Relaxed structures from a DFT study of interstitial O near the interface of Al2O3 on Si(001)

They can include metastable forms and reference structures, such as a clean host or a free molecule. Learned potentials proposed many of the starting structures, and made any amorphous part.

A periodic cell (Al54H4O94Si104, charge -2), relaxed in HSE06:
256
Lattice="10.8885 0 0 0 10.8885 0 0.0498 0.3116 31.9149" pbc="T T T"
O 4.004 7.147 0.167
O 9.374 7.199 0.425
Si 2.844 3.154 0.529
Si 6.148 10.281 0.514
Si 8.323 2.589 0.563
Si 5.087 5.981 0.564
Si 10.432 5.994 0.602
Si 8.172 8.385 0.608
Si 10.685 0.51 0.694
Si 3.026 8.324 0.758
Si 6.788 1.339 1.826
Si 1.34 7.031 1.818
Si 1.438 1.72 1.859
Si 9.421 4.284 1.876
Si 6.736 7.071 1.889
Si 9.481 9.794 1.931
Si 4.136 4.368 2.006
Si 4.301 9.81 1.98
Si 2.79 0.271 3.187
Si 5.54 2.899 3.184
Si 10.871 2.989 3.235
Si 8.079 5.642 3.231
Si 0.042 8.419 3.211
Si 8.159 0.216 3.345
Si 2.67 5.69 3.268
Si 5.478 8.382 3.372
Si 9.524 7.026 4.546
Si 4.129 1.605 4.584
Si 9.553 1.601 4.626
Si 1.349 4.315 4.629
Si 6.805 4.271 4.628
Si 4.065 7.018 4.642
Si 1.409 9.784 4.563
Si 6.853 9.712 4.709
Si 0.039 0.223 5.946
Si 5.46 0.224 5.984
Si 2.742 2.938 5.952
Si 8.191 2.947 5.991
Si 5.434 5.636 5.968
Si 10.879 5.684 5.958
Si 8.219 8.346 6.008
Si 2.731 8.41 5.966
Si 1.391 1.566 7.326
Si 6.834 1.573 7.349
Si 4.089 4.289 7.329
Si 9.551 4.308 7.342
Si 1.375 7.035 7.323
Si 6.819 6.987 7.334
Si 4.102 9.737 7.341
Si 9.582 9.744 7.321
Si 2.735 0.195 8.695
Si 8.213 0.198 8.689
Si 0.021 2.923 8.688
Si 5.457 2.942 8.684
Si 8.186 5.646 8.703
Si 2.744 5.656 8.678
Si 0.033 8.393 8.691
Si 5.469 8.365 8.691
Si 4.107 1.558 10.024
Si 1.389 4.285 10.033
Si 9.552 7.037 10.035
Si 6.857 9.716 10.043
Si 9.557 1.556 10.079
Si 6.832 4.278 10.057
Si 4.12 6.991 10.061
Si 1.381 9.726 10.082
Si 5.507 0.225 11.358
Si 2.736 2.894 11.38
Si 8.159 2.902 11.429
Si 0.026 5.665 11.361
Si 5.521 5.656 11.432
Si 2.747 8.342 11.412
Si 8.202 8.362 11.434
Si 0.018 0.185 11.465
Si 4.16 4.213 12.689
Si 9.527 4.331 12.696
Si 4.175 9.729 12.667
Si 6.818 1.524 12.83
Si 1.397 1.558 12.802
Si 1.373 6.973 12.771
Si 6.895 7 12.847
Si 9.517 9.719 12.844
Si 10.828 2.974 14.042
Si 2.813 5.552 13.994
Si 2.852 0.144 14.058
Si 5.519 8.455 14.092
Si 5.444 2.898 14.172
Si 8.263 5.599 14.22
Si 10.876 8.311 14.158
Si 8.138 0.178 14.26
Si 4.152 6.991 15.25
Si 1.434 4.215 15.343
Si 1.448 9.698 15.359
Si 9.492 1.679 15.504
Si 6.837 4.213 15.546
Si 4.096 1.506 15.567
Si 9.597 6.967 15.666
Si 6.763 9.712 15.705
Si 0.461 0.629 16.387
Si 2.142 2.311 16.563
Si 5.693 5.926 16.64
Si 2.679 8.152 16.609
Si 0.518 5.826 16.737
Si 7.976 8.122 17.003
Si 5.594 0.453 17.098
Si 7.963 2.728 17.052
O 1.563 7.043 17.119
O 6.849 6.941 17.259
O 6.968 1.39 17.51
H 0.144 0.341 17.814
H 4.916 5.385 17.771
O 3.598 8.698 17.806
O 2.141 2.371 18.226
O 0.455 5.052 18.175
O 8.532 8.761 18.365
O 8.33 3.324 18.48
O 5.197 0.381 18.734
Al 1.598 0.852 19.281
Al 1 3.628 19.268
O 1.469 10.032 19.278
Al 7.024 0.857 19.424
Al 3.737 8.231 19.46
O 8.779 0.569 19.607
O 5.427 7.563 19.646
O 0.328 2.03 19.707
O 2.435 4.649 19.667
O 5.337 4.698 19.828
Al 1.134 6.042 19.754
O 7.913 5.555 19.883
Al 8.645 9.578 19.934
O 2.237 7.462 19.985
Al 6.25 6.095 20.096
O 10.683 7.208 20.087
Al 7.697 3.724 20.175
O 6.597 2.284 20.308
O 6.915 10.112 20.29
Al 4.424 0.21 20.427
Al 0.851 8.772 20.356
O 2.879 1.052 20.503
O 0.133 4.709 20.509
Al 3.863 4.4 20.622
Al 9.828 1.531 20.654
Al 9.157 6.535 20.733
O 4.283 9.396 20.672
O 10.163 9.6 20.808
Al 6.018 8.695 20.965
O 8.099 8.041 21.082
O 9.098 3.067 21.186
O 4.126 2.99 21.654
O 6.141 6.552 21.828
O 5.276 0.696 21.9
Al 2.708 1.953 22.036
O 3.431 5.481 22.038
O 10.577 0.863 22.072
Al 5.864 2.47 22.087
O 6.957 4.011 22.058
O 1.365 9.165 22.119
O 1.491 3.238 22.217
Al 10.536 4.34 22.162
O 9.117 5.609 22.265
Al 10.605 9.963 22.533
O 6.217 9.096 22.72
Al 4.693 6.413 22.794
O 7.409 1.62 22.888
Al 8.205 8.369 22.893
Al 6.693 10.89 22.894
Al 8.355 3.082 22.984
Al 2.207 4.635 23.015
Al 7.245 5.517 23.131
O 0.751 5.589 23.053
O 9.998 8.239 23.186
O 8.365 10.149 23.218
O 2.061 0.941 23.299
O 3.997 7.906 23.258
Al 2.439 8.706 23.398
O 10.101 3.088 23.475
Al 0.329 1.644 23.625
O 5.38 2.701 23.979
O 5.509 5.495 24.01
Al 10.912 6.939 23.973
O 7.648 7.101 23.987
O 7.985 4.297 24.326
Al 4.986 9.152 24.262
O 10.694 10.767 24.264
O 3.022 3.977 24.393
O 5.797 10.781 24.49
O 1.482 7.806 24.587
O 3.244 9.793 24.564
Al 4.763 4.141 24.75
Al 9.072 10.445 24.841
Al 2.195 0.38 25.055
Al 5.125 1.376 25.076
O 1.031 1.935 25.359
O 10.265 6.093 25.363
O 3.479 1.489 25.547
Al 8.874 5.036 25.62
O 5.662 8.236 25.646
Al 7.364 7.641 25.69
O 8.509 9.018 25.685
Al 2.328 3.061 25.887
O 8.513 0.594 26.156
Al 1.957 8.308 26.26
O 1.838 4.846 26.408
O 1.499 10.114 26.42
O 4.511 4.338 26.506
O 7.728 6.058 26.475
O 5.845 1.962 26.588
O 9.878 4.185 26.827
O 3.426 7.331 26.813
Al 0.328 5.604 26.923
Al 3.292 5.56 27.138
Al 7.329 1.322 27.194
O 0.744 7.418 27.187
Al 5.132 8.039 27.433
Al 8.222 9.709 27.368
O 2.872 2.731 27.605
O 7.251 8.239 27.64
Al 4.711 2.827 27.721
Al 0.459 10.804 27.723
O 9.954 9.674 27.893
Al 9.682 2.902 27.968
O 7.956 2.612 28.152
Al 7.599 6.558 28.212
O 7.059 10.833 28.221
O 10.596 1.436 28.306
O 5.671 6.525 28.323
O 4.69 9.391 28.365
Al 10.626 8.088 28.486
O 9.391 6.894 28.648
O 0.559 5.215 28.699
O 4.459 1.321 28.881
Al 2.71 1.598 28.936
O 3.283 5.239 28.916
O 1.808 10.969 28.931
O 5.602 3.767 28.979
Al 5.451 10.7 29.165
O 7.978 5.168 29.291
Al 7.287 3.592 29.521
Al 4.98 5.38 29.465
O 9.899 3.446 29.633
Al 9.823 5.337 29.584
Al 1.814 4.551 29.778
O 0.617 8.609 29.816
O 1.627 2.681 29.89
Al 10.858 2.025 30.131
Al 1.402 9.976 30.372
O 5.802 10.77 30.861
O 0.344 0.426 31.038
O 7.521 3.149 31.148
O 5.522 5.619 31.068
O 10.661 5.643 31.068
H 7.997 8.951 31.067
O 2.315 4.612 31.448
O 2.589 9.649 31.521
H 3.763 2.482 31.721
O 9.764 2.031 31.906

A periodic cell (Al54H4O94Si104, charge +1, net moment 1 μB), relaxed in HSE06:
256
Lattice="10.8885 0 0 0 10.8885 0 0.0498 0.3116 31.9149" pbc="T T T"
O 1.482 4.246 0.073
Si 4.942 6.027 0.424
Si 7.718 8.95 0.526
Si 5.961 10.536 0.468
Si 8.383 2.595 0.572
Si 0.25 5.265 0.554
Si 10.696 0.458 0.668
Si 2.596 3.194 0.71
Si 2.93 8.268 0.717
Si 6.583 7.236 1.593
Si 1.334 6.957 1.85
Si 6.846 1.386 1.853
Si 1.482 1.514 1.943
Si 9.695 4.043 1.942
Si 9.476 9.721 1.878
Si 4.127 4.393 1.971
Si 4.301 9.663 1.961
O 7.601 6.053 2.058
Si 2.861 0.126 3.225
Si 5.519 2.88 3.167
Si 10.881 8.315 3.194
Si 8.196 0.159 3.34
Si 8.398 5.378 3.31
Si 2.707 5.665 3.317
Si 0.111 2.762 3.366
Si 5.53 8.318 3.381
Si 1.422 9.659 4.547
Si 4.168 1.534 4.586
Si 6.877 4.164 4.624
Si 9.585 6.945 4.622
Si 9.584 1.473 4.699
Si 1.418 4.233 4.662
Si 4.123 6.953 4.666
Si 6.899 9.656 4.711
Si 0.085 0.1 5.979
Si 5.504 0.164 5.994
Si 8.222 2.846 6.03
Si 2.798 2.862 5.982
Si 0.059 5.596 6.006
Si 5.509 5.561 5.963
Si 2.762 8.326 5.982
Si 8.247 8.279 6.031
Si 1.425 1.49 7.331
Si 4.157 4.218 7.332
Si 6.853 6.92 7.348
Si 4.125 9.683 7.338
Si 6.867 1.491 7.382
Si 9.58 4.234 7.357
Si 1.432 6.954 7.356
Si 9.623 9.649 7.353
Si 2.768 0.135 8.714
Si 8.256 0.124 8.712
Si 0.054 2.849 8.7
Si 5.501 2.876 8.712
Si 2.804 5.579 8.697
Si 8.222 5.584 8.723
Si 0.076 8.309 8.724
Si 5.493 8.305 8.694
Si 4.136 1.504 10.036
Si 1.424 4.22 10.032
Si 6.882 9.653 10.045
Si 9.589 1.496 10.091
Si 6.867 4.221 10.073
Si 4.154 6.935 10.071
Si 9.583 6.97 10.055
Si 1.413 9.668 10.094
Si 5.538 0.17 11.37
Si 2.761 2.84 11.398
Si 0.062 5.6 11.375
Si 2.779 8.287 11.431
Si 8.228 8.309 11.45
Si 0.046 0.131 11.483
Si 8.195 2.849 11.45
Si 5.551 5.605 11.454
Si 4.178 4.168 12.696
Si 9.557 4.283 12.706
Si 4.2 9.682 12.672
Si 1.417 1.511 12.81
Si 6.841 1.48 12.834
Si 1.395 6.926 12.778
Si 6.92 6.954 12.855
Si 9.533 9.68 12.85
Si 2.832 5.513 14.021
Si 10.85 2.931 14.068
Si 5.545 8.419 14.113
Si 2.875 10.989 14.068
Si 5.462 2.858 14.181
Si 8.292 5.562 14.235
Si 10.891 8.267 14.167
Si 8.159 0.143 14.28
Si 4.173 6.958 15.255
Si 1.451 4.178 15.361
Si 1.451 9.668 15.351
Si 9.503 1.648 15.519
Si 6.851 4.19 15.531
Si 4.108 1.472 15.562
Si 9.61 6.939 15.675
Si 6.777 9.689 15.715
Si 0.466 0.589 16.41
Si 2.157 2.273 16.58
Si 2.688 8.132 16.616
Si 5.71 5.898 16.654
Si 0.529 5.8 16.762
Si 7.989 8.105 17.032
Si 5.601 0.439 17.109
Si 7.962 2.721 17.059
O 1.582 7.014 17.114
O 6.867 6.915 17.26
O 6.971 1.385 17.507
H 0.139 0.284 17.828
H 4.94 5.34 17.779
O 3.601 8.707 17.794
O 2.185 2.352 18.232
O 0.443 5.045 18.201
O 8.535 8.761 18.386
O 8.297 3.354 18.473
O 5.192 0.384 18.73
Al 1.611 0.854 19.305
Al 1.049 3.631 19.265
O 1.491 10.035 19.276
Al 7.025 0.886 19.431
Al 3.739 8.26 19.459
O 8.781 0.609 19.608
O 2.484 4.667 19.617
O 5.438 7.61 19.605
O 0.335 2.05 19.673
O 5.389 4.715 19.823
Al 1.157 6.048 19.776
O 7.915 5.613 19.866
Al 8.647 9.63 19.938
O 2.245 7.477 19.986
Al 6.253 6.149 20.065
O 10.691 7.208 20.1
Al 7.648 3.777 20.16
O 6.582 2.309 20.307
O 6.908 10.154 20.296
Al 4.436 0.21 20.424
Al 0.857 8.787 20.358
O 2.894 1.055 20.514
Al 9.832 1.596 20.635
Al 3.895 4.431 20.593
O 0.248 4.682 20.566
Al 9.124 6.625 20.715
O 4.289 9.402 20.689
O 10.171 9.629 20.804
Al 6.029 8.711 20.973
O 8.082 8.106 21.084
O 9.072 3.125 21.163
O 4.134 3.033 21.634
O 6.109 6.624 21.799
O 5.247 0.732 21.91
O 10.627 0.926 22.036
O 6.934 4.061 22.049
O 3.411 5.505 22.014
Al 2.8 1.923 22.061
Al 5.855 2.503 22.066
O 1.378 9.21 22.111
Al 10.449 4.43 22.155
O 9.088 5.683 22.238
O 1.52 3.137 22.36
Al 10.64 10.033 22.52
O 6.221 9.144 22.734
Al 4.657 6.472 22.766
O 7.37 1.674 22.902
Al 8.205 8.446 22.893
Al 6.672 10.936 22.912
Al 8.329 3.124 22.972
Al 2.176 4.652 22.981
O 0.724 5.613 23.048
Al 7.226 5.576 23.107
O 9.996 8.307 23.178
O 8.352 10.22 23.247
O 2.169 0.906 23.33
O 3.985 7.971 23.262
O 10.073 3.16 23.443
Al 2.43 8.776 23.411
Al 0.419 1.789 23.522
Al 10.907 6.997 23.946
O 5.298 2.732 23.96
O 5.49 5.564 23.989
O 7.654 7.152 23.961
O 10.735 10.835 24.239
O 7.959 4.351 24.306
Al 4.981 9.186 24.276
O 2.993 4.13 24.426
O 5.738 10.833 24.494
O 1.466 7.85 24.572
Al 4.753 4.199 24.704
O 3.21 9.776 24.703
Al 9.126 10.489 24.837
Al 2.165 0.453 25.085
Al 5.09 1.429 25.088
O 1.051 2.052 25.295
O 10.261 6.155 25.35
Al 8.873 5.072 25.588
O 5.709 8.3 25.644
O 3.461 1.585 25.692
Al 7.398 7.689 25.652
O 8.553 9.052 25.694
Al 2.322 3.16 25.849
O 8.547 0.601 26.196
Al 1.99 8.439 26.2
O 7.734 6.109 26.442
O 1.445 10.226 26.428
O 4.488 4.344 26.477
O 1.841 4.91 26.55
O 5.889 2.028 26.558
O 3.463 7.444 26.748
O 9.865 4.232 26.807
Al 0.275 5.745 26.911
Al 3.383 5.709 27.041
Al 7.357 1.377 27.191
O 0.789 7.521 27.177
Al 5.186 8.117 27.413
Al 8.228 9.765 27.356
O 2.726 2.897 27.717
Al 4.729 2.87 27.667
O 7.256 8.295 27.667
Al 0.409 10.874 27.727
O 9.941 9.734 27.949
Al 9.669 2.995 27.995
O 7.965 2.648 28.195
O 5.662 6.546 28.235
Al 7.622 6.597 28.167
O 7.046 10.892 28.222
O 10.623 1.538 28.316
O 4.691 9.42 28.393
Al 10.641 8.142 28.478
O 9.433 6.903 28.56
O 4.417 1.361 28.739
O 0.506 5.232 28.677
Al 1.902 4.202 28.834
O 3.314 5.28 28.811
Al 2.694 1.556 28.932
O 1.789 10.956 28.928
O 5.61 3.775 28.952
Al 5.44 10.772 29.107
O 7.962 5.233 29.292
Al 4.995 5.4 29.369
Al 7.292 3.647 29.547
Al 9.814 5.418 29.633
O 9.903 3.519 29.683
O 1.651 2.711 29.881
O 0.576 8.59 29.872
Al 10.857 2.087 30.157
Al 1.369 9.97 30.367
O 5.625 11.012 30.828
O 0.356 0.453 31.009
O 5.445 5.6 30.995
H 8.202 8.923 31.055
O 7.558 3.223 31.188
O 10.294 5.967 31.206
H 3.442 2.879 31.538
O 2.494 9.711 31.601
O 9.78 1.996 31.898
O 3.804 7.372 31.888

A periodic cell (Al54H4O93Si104), relaxed in r2SCAN:
255
Lattice="10.8885 0 0 0 10.8885 0 0.0498 0.3116 31.9149" pbc="T T T"
O 9.688 1.704 0.01
O 4.028 7.154 0.154
Si 8.355 2.652 0.509
Si 2.784 3.173 0.504
Si 5.098 5.964 0.533
Si 5.537 10.888 0.563
Si 10.682 0.493 0.659
Si 10.278 6.136 0.655
Si 8.627 7.917 0.676
Si 2.96 8.282 0.669
Si 1.411 1.716 1.84
Si 1.287 7.038 1.795
Si 6.801 7.002 1.847
Si 6.852 1.484 1.87
Si 9.411 4.322 1.883
Si 9.537 9.714 1.884
Si 4.103 4.376 1.971
Si 4.127 9.732 2.032
Si 2.731 0.304 3.238
Si 5.47 2.924 3.222
Si 10.862 2.997 3.217
Si 2.642 5.691 3.237
Si 8.159 0.134 3.288
Si 8.06 5.611 3.285
Si 0.057 8.415 3.257
Si 5.54 8.374 3.307
Si 4.107 1.598 4.618
Si 9.533 1.583 4.575
Si 1.335 4.317 4.62
Si 4.062 7.025 4.583
Si 9.516 7.015 4.568
Si 1.395 9.78 4.608
Si 6.78 4.254 4.662
Si 6.837 9.711 4.703
Si 10.895 0.228 5.95
Si 5.449 0.215 5.996
Si 2.713 2.948 5.963
Si 8.178 2.912 5.984
Si 5.404 5.645 5.962
Si 10.872 5.671 5.971
Si 8.202 8.341 6.011
Si 2.745 8.398 5.963
Si 1.364 1.568 7.332
Si 4.066 4.296 7.334
Si 9.537 4.286 7.337
Si 1.374 7.027 7.322
Si 6.801 6.981 7.335
Si 9.561 9.74 7.328
Si 6.823 1.561 7.359
Si 4.094 9.726 7.351
Si 2.716 0.19 8.694
Si 8.197 0.189 8.704
Si 5.442 2.942 8.682
Si 10.89 2.918 8.703
Si 8.171 5.632 8.698
Si 2.726 5.652 8.695
Si 0.024 8.386 8.688
Si 5.457 8.355 8.703
Si 4.091 1.556 10.022
Si 1.37 4.281 10.047
Si 9.539 7.027 10.03
Si 9.541 1.548 10.093
Si 6.818 4.271 10.062
Si 4.105 6.984 10.074
Si 1.365 9.72 10.085
Si 6.841 9.707 10.056
Si 5.487 0.222 11.364
Si 2.722 2.888 11.385
Si 8.142 2.895 11.44
Si 5.509 5.647 11.443
Si 10.893 5.661 11.372
Si 2.73 8.337 11.42
Si 8.191 8.35 11.44
Si 10.891 0.176 11.474
Si 4.147 4.202 12.698
Si 9.508 4.325 12.709
Si 4.155 9.724 12.676
Si 6.801 1.516 12.841
Si 1.384 1.55 12.807
Si 1.355 6.969 12.781
Si 6.883 6.992 12.857
Si 9.503 9.708 12.853
Si 10.817 2.968 14.049
Si 2.799 5.546 13.999
Si 5.506 8.45 14.098
Si 2.832 11.024 14.071
Si 5.428 2.887 14.187
Si 8.243 5.59 14.239
Si 10.861 8.305 14.175
Si 8.123 0.167 14.272
Si 4.132 6.991 15.251
Si 1.425 4.208 15.351
Si 1.423 9.698 15.381
Si 9.477 1.673 15.51
Si 4.081 1.492 15.582
Si 6.812 4.206 15.566
Si 9.582 6.958 15.68
Si 6.744 9.7 15.719
Si 0.433 0.624 16.417
Si 2.131 2.304 16.579
Si 2.667 8.155 16.621
Si 0.509 5.821 16.744
Si 5.66 5.921 16.652
Si 7.958 8.108 17.017
Si 5.577 0.441 17.119
Si 7.953 2.72 17.063
O 1.557 7.037 17.144
O 6.832 6.92 17.277
O 6.956 1.383 17.522
H 0.106 0.342 17.843
H 4.857 5.394 17.773
O 3.61 8.707 17.798
O 2.158 2.368 18.239
O 0.443 5.036 18.173
O 8.52 8.757 18.372
O 8.342 3.315 18.487
O 5.189 0.364 18.756
Al 1.608 0.851 19.285
Al 0.996 3.63 19.273
O 1.496 10.028 19.256
Al 7.025 0.849 19.435
Al 3.758 8.233 19.454
O 8.784 0.571 19.604
O 5.452 7.577 19.611
O 0.334 2.029 19.716
O 2.441 4.65 19.656
Al 1.152 6.05 19.745
O 5.363 4.692 19.819
O 7.934 5.553 19.872
Al 8.659 9.58 19.938
O 2.26 7.462 19.986
Al 6.27 6.103 20.056
O 10.701 7.223 20.066
Al 7.705 3.725 20.177
O 6.606 2.281 20.318
Al 0.871 8.777 20.342
O 6.926 10.114 20.321
O 2.873 1.041 20.523
O 0.133 4.731 20.51
Al 4.416 11.082 20.452
Al 3.878 4.402 20.602
Al 9.832 1.528 20.658
Al 9.186 6.524 20.715
O 4.29 9.376 20.699
O 10.187 9.616 20.801
Al 6.032 8.674 20.971
O 8.13 8.04 21.074
O 9.113 3.071 21.2
O 4.131 2.999 21.653
O 6.152 6.576 21.796
O 5.275 0.697 21.919
Al 2.706 1.97 22.033
O 3.444 5.489 22.02
O 10.584 0.873 22.087
Al 5.869 2.474 22.083
O 6.965 4.017 22.058
O 1.391 9.184 22.111
O 1.491 3.26 22.208
Al 10.552 4.338 22.165
O 9.127 5.615 22.267
Al 10.631 9.973 22.526
O 6.232 9.095 22.727
Al 4.709 6.42 22.769
O 7.422 1.621 22.899
Al 8.235 8.37 22.87
Al 6.711 10.89 22.884
Al 8.368 3.083 22.99
Al 2.221 4.655 23.003
Al 7.268 5.523 23.11
O 0.761 5.601 23.06
O 10.025 8.254 23.183
O 8.38 10.147 23.22
O 2.064 0.974 23.316
O 4.017 7.901 23.268
Al 2.466 8.712 23.382
O 10.113 3.098 23.503
Al 0.322 1.647 23.646
O 5.392 2.713 23.979
O 5.527 5.514 23.997
Al 0.045 6.955 23.97
O 7.67 7.107 23.967
Al 5.015 9.158 24.246
O 7.995 4.306 24.331
O 10.706 10.773 24.283
O 3.025 3.999 24.399
O 5.833 10.785 24.502
O 1.508 7.817 24.585
O 3.273 9.807 24.552
Al 4.778 4.159 24.73
Al 9.084 10.424 24.836
Al 2.227 0.388 25.042
Al 5.144 1.38 25.064
O 1.031 1.933 25.402
O 10.285 6.135 25.381
O 3.499 1.503 25.56
Al 8.894 5.062 25.606
Al 7.382 7.644 25.65
O 5.692 8.261 25.654
O 8.552 8.992 25.699
Al 2.329 3.076 25.88
O 8.523 0.54 26.202
Al 1.996 8.327 26.241
O 1.848 4.863 26.44
O 1.53 10.125 26.394
O 4.535 4.345 26.499
O 7.722 6.072 26.454
O 5.858 1.947 26.599
O 3.467 7.356 26.807
O 9.893 4.237 26.852
Al 0.341 5.651 26.94
Al 3.326 5.588 27.107
Al 7.342 1.319 27.206
O 0.807 7.451 27.224
Al 5.171 8.058 27.433
Al 8.251 9.721 27.364
O 2.886 2.735 27.612
Al 0.459 10.839 27.636
Al 4.722 2.84 27.69
O 7.255 8.274 27.679
O 9.989 9.693 27.91
Al 9.701 2.931 27.953
O 7.983 2.624 28.141
Al 7.611 6.574 28.177
O 10.62 1.466 28.275
O 5.692 6.526 28.305
O 7.083 10.854 28.288
O 4.709 9.366 28.443
Al 10.646 8.101 28.495
O 9.419 6.881 28.551
O 0.581 5.238 28.752
O 4.476 1.304 28.904
Al 2.728 1.551 28.892
O 3.32 5.239 28.896
O 1.79 10.936 28.893
O 5.61 3.752 28.969
Al 5.472 10.71 29.156
O 7.973 5.185 29.278
Al 5.013 5.376 29.427
Al 7.296 3.603 29.483
Al 9.812 5.361 29.55
O 9.927 3.457 29.648
Al 1.879 4.497 29.695
O 1.675 2.64 29.876
O 0.521 8.566 29.934
Al 10.896 2.018 30.067
Al 1.369 9.957 30.328
O 0.338 0.432 31.008
O 5.77 10.844 30.95
O 7.504 3.136 31.118
O 5.525 5.591 31.05
O 10.363 5.88 31.085
H 8.314 8.585 31.186
O 2.204 4.606 31.422
O 2.619 9.655 31.441
H 3.755 2.494 31.728
